Compound	Symmetry	Case	Method	Remark	Result
Ga2 Se1 Te1	-	neutral vacant Te site in a sheet, relative to the pure elements, supercell of 32 atoms	PBEsol	-	E_form 2.14 eV
Li3NbO4 (trilithium niobate)	I4/mmm	-	MVS	-	calculated lowest direct band-gap energy E_dir 1.748 eV
SrNi2Ge2	Fmmm	-	SOGGA	-	cell volume per atom 17.1 Å³ per atom
Nb3 V1	Fm-3m	neutral vacant Nb site (next to 4 Nb and 4 V), 32-atom simulation cell	PBEsol	-	D(E) averaged from about 0.4 eV below to about 0.4 eV above EF 1.388 states/eV per atom
In2GaBSb4	Pmm2	neutral Ga-on-In antisite, 32-atom cell, from the pure elements	r2SCAN+SOC	doubtful: it includes the strain energy of another functional's geometry	E_form -0.12 eV
Nb2Rh3Zn	P4/mmm	(110) surface, 4.1 Å film	r2SCAN	-	surface formation energy 2.15 J/m2
ScGe2 (scandium digermanide)	Cmcm	(100) facet, 3.9 Å thick	HISS	-	D(E) averaged from about 0.2 eV below to about 0.2 eV above EF 0.679 states/eV per atom
Li2TeI6	R-3	-	PET-MAD-S 1.6+D3(BJ) (machine-learned potential)	-	bulk modulus B 14 GPa
CrB-type scandium monosilicide	Cmcm	Be substitutional on Si, 8.33% Be-doped	HSE06	-	D(E) averaged from about 0.4 eV below to about 0.4 eV above EF 0.407 states/eV per atom
Ag1 Au2 Pd5	Pbam	neutral vacant Pd site (site 2 of 3), 32-atom simulation cell	r2SCAN+SOC	-	D(E) averaged from about 0.4 eV below to about 0.4 eV above EF 1.008 states/eV per atom
Mo3 S5 Se5 W2	Cm	-	rVV10	doubtful	electron effective mass 0.69 m_e
Co2 La1	P6/mmm	(11-20) facet, 5.8 Å thick	HSE06	doubtful: it includes the strain energy of another functional's geometry	surface formation energy 0.91 J/m2
Zr6Sc2Si	Immm	-	optB88-vdW	doubtful: it includes the strain energy of another functional's geometry	heat of formation -0.15 eV/atom
Au5 Sc1	C2/m	(010) facet, 8.1 Å thick	r2SCAN	doubtful: it includes the strain energy of another functional's geometry	surface formation energy 1.19 J/m2
C4 Hf2 Nb1 Ti1	R3m	-	PBEsol	-	D(E) averaged from about 0.2 eV below to about 0.2 eV above EF 0.241 states/eV per atom; arithmetic mean of the Voigt and Reuss shear moduli 201.4 GPa; VRH-averaged elastic modulus E 483.5 GPa; elastic stiffness c11 531.6 GPa; elastic stiffness c12 129.8 GPa; elastic stiffness c13 147.2 GPa
In3 Ir2 Mg3 Rh1	P-62m	(10-10) facet, 13.2 Å thick	PBEsol	-	D(E) averaged from about 0.2 eV below to about 0.2 eV above EF 0.447 states/eV per atom